r²SCAN predicts that Pd$_{2}$SbSr$_{2}$ (space group C2/c, no. 15) has a calculated band gap of 0.00 eV.
r²SCAN predicts that CaS$_{2}$Sr (space group P4/mmm, no. 123) has a magnetic moment of 0.00 μB/atom.
r²SCAN gives MnSb$_{2}$Sc$_{6}$ (space group P$\bar{6}$2m, no. 189) a density of 4.59 g cm⁻³, a decomposition energy (negative if stable) of -22 meV/atom, an energy of cohesion of 4.25 eV per atom and a total DOS at the Fermi energy of 0.47 per eV per atom.
HSE06 predicts that Pr3CBr5 (space group P-1, triclinic) (remark: 4f levels left out) has a calculated band gap of 0.87 eV.